Simulation summary

We ran DFT (r2SCAN) on platinum replacing zinc (PtZn) in wurtzite zinc oxide (P63mc) (net spin 0 μB at charge 0 and 1 μB at charge -1, in a metastable form at charge 0) (remark: one charge would lose its carrier to a band; such values missed their lab check) and found that its relaxation energy (charge 0, from the geometry of charge -1) is 0.63 eV, its Huang Rhys factor (charge 0, from the geometry of charge -1) is 23, its effective phonon energy (charge 0, along the 0/-1 configuration coordinate) is 21 meV, its effective phonon energy (charge -1, along the 0/-1 configuration coordinate) is 21 meV and its emission width at 0 K (hole capture at charge -1) is 0.34 eV.

When an O atom (neighbours Ga at 1.88 Å (which has 6 O), Ga at 1.92 Å (5 O), Zn at 1.94 Å (4 O), Zn at 2.37 Å (5 O)) in In-Ga-Zn oxide (amorphous, 3:2:1 metal atomic ratio) (defect-free, quenched sample 6, 1 eV broadening, energy scale calibrated to ZnO's measured peak) is calculated with r2SCAN with half a core hole (remark: such values missed their lab check; a learned potential made the glass), the onset of the O K-edge absorption (where the cross-section reaches 0.25 Mb) is 532.58 eV, the centroid of the O K-edge absorption (over 528 to 548 eV) is 539.28 eV, the peak energy of the O K-edge absorption (1st of 4 peaks) is 535.1 eV, the peak energy of the O K-edge absorption (2nd of 4 peaks) is 537.7 eV, the peak energy of the O K-edge absorption (3rd of 4 peaks) is 541.5 eV and the peak energy of the O K-edge absorption (4th of 4 peaks) is 543.6 eV.

When an ordered monolayer of the thiol C6H6S (R-SH → RS* + ½ H2, R = phenyl) on Nb(110) (clean surface) (3.72 molecules per nm², 2 per cell) is calculated with r2SCAN+rVV10 on rev-vdW-DF2 geometries (remark: this kind of calculation missed its lab check; such changes were mostly too negative; a ring has leant over, and binds through its carbons), the change in work function on coating is -1.75 eV.

We ran DFT (r2SCAN) on B at the Σ11 (113)[1-10] symmetric tilt grain boundary in bcc W (one solute atom per 1.00 nm²) (remark: not checked against measurements) and found that its free-surface segregation energy from an interstitial site in bulk W (negative if bound) (solute at its most stable site on either fracture surface) is -3.88 eV.

When a Cl atom (bonded to Cl) of intact adsorbed Cl2 on bare AlN(10-10) (coverage 1.08 per nm²) is calculated with HSE06 ΔSCF on r2SCAN+rVV10 geometries (remark: not checked against measurements; at best metastable, as a reacted form is lower), the core-level Cl 2p3/2 binding-energy shift (relative to Cl bonded to Cl in gaseous Cl2) is -5.62 eV.

When an O vacancy with 2 H atoms added near the interface between orthorhombic Hf0.5Zr0.5O2(100) and amorphous SiO2 (5.9 Å into the orthorhombic Hf0.5Zr0.5O2 from interface 1) is calculated with hybrid DFT (HSE06) (remark: one site in one model; the passivant doesn't stay bonded at the defect), the net spin moment (charge state +3) is 1 μB and the largest Hirshfeld spin of one atom, on Zr (charge state +3) is 0.29 μB.

When an O atom (neighbours In at 2.08 Å (which has 5 O), In at 2.10 Å (4 O), In at 2.27 Å (4 O), In at 2.30 Å (5 O); 2.69 Å from the defect) at an O vacancy (charge 0; the missing O was bonded to 3 In and 1 Zn; nearest metals Zn at 1.5 Å, In at 2.1 Å, In at 2.1 Å, In at 2.6 Å and In at 3.5 Å) in In-Ga-Zn oxide (amorphous, 2:1:1 metal atomic ratio) is calculated with r2SCAN with a full core hole (remark: such values missed their lab check; a learned potential made the glass; it may ionize in a larger cell), the shift of the onset of the O K-edge absorption (relative to the same atom without the defect) is -0.23 eV and the shift of the centroid of the O K-edge absorption (relative to the same atom without the defect) is -0.13 eV.

We ran rev-vdW-DF2 on the band of the Hf-O stretch of O bonded to Hf and three Zr (mixed with the Zr-O stretch of O bonded to Hf and three Zr; Zr-O stretch of O bonded to Hf and Zr; one mode per cell) at the reacting site before the step O-HfCl3* + H2O → O-HfCl2(OH)* + HCl (earlier: HfCl4 binds at O-H and loses Cl as HCl) on hydroxylated monoclinic ZrO2(-111), with 4.5 bridging OH per nm² (1.3 nm² cell) and found that its mean length of the stretching bonds is 2.111 Å.

When ZrO2:In (Pca2₁, 6.25% cation-site substitution, 1.56% of O sites vacant for charge balance) ((111) film at 0% biaxial strain, one quasi-random Zr30In2O63 cell, uniform polarization reversal with the polar and spacer layers swapping roles) is calculated with HSE06 on r2SCAN+rVV10 geometries, the theoretical band gap (at the transition state) is 5.13 eV.

When the band of the rock of CH3 bonded to Si (the highest in wavenumber of 3 such; 3 modes per cell) at the reacting site before the step O-SiMe3* + [AlMe2(OiPr)]2 → O-Al2Me3(OiPr)2* + SiMe4 (earlier: SiMe3(NMe2) binds at O-H and loses NMe2 as HNMe2) on α-cristobalite SiO2(101) surface with 4.9 single silanol groups per nm² (1.6 nm² cell) is calculated with r2SCAN+rVV10 (remark: such values missed their lab check in r2SCAN+rVV10), the harmonic wavenumber (intensity-weighted mean) is 856 cm-1 and the harmonic wavenumber with D in place of H is 750 cm-1.

When the formation of Ru(NH2)2Cl2(CO)2 from RuCl2(CO)2 and N2H4 by gas-phase oxidative addition is calculated with PBE0-D3(BJ)//ωB97X-D3(BJ) (remark: the same calculation in ωB97M-V missed its lab check on activation energies; spin-contaminated), the transition-state enthalpy at 298 K (relative to the separated reactants, singlet path, step 2 of 2) is 36.3 kJ/mol.

When SiH4* → SiH3* + H* on Rh(111) with 2.5 Me-amd per nm² (1.57 nm² cell, Me-amd: N,N'-dimethylacetamidinate) is calculated with r2SCAN+rVV10//rev-vdW-DF2 (remark: the same calculation in rev-vdW-DF2 missed its lab check on clean surfaces' barriers; it may split as it lands; the path may rise further; only an estimate, as no saddle converged; the slab's lower magnetic state isn't used), the activation barrier from the adsorbed reactant is 0.06 eV.